{"formula": "initially unpassivated copper (111) surface with bromine adsorbed to an areal density of 6.1 atoms/nm²", "case": "periodic surface cell, 0.66 nm² in area", "xc": "r²SCAN+rVV10", "remark": "from a provisional projection", "mean ICOHP of the intact back bonds to Cu before the modification (surface Cu bonded to 1 Br of the added atoms) [eV]": -0.86, "mean ICOHP of the intact back bonds to Cu after the modification (surface Cu bonded to 1 Br of the added atoms) [eV]": -0.82}